Calculated properties

1T-titanium diselenide; DFT (PBEsol); net spin moment: 0.00 μB per atom
Ra3Sc4O9 (R-3m); DFT (r2SCAN); net spin moment: 0.00 μB per atom
YZr$_2$Sn (I4/mmm); DFT (r2SCAN); net spin moment: 0.00 μB per atom
Sr$_2$NiTeO$_6$ (I4/m); r2SCAN+U; net spin moment: 0.00 μB per atom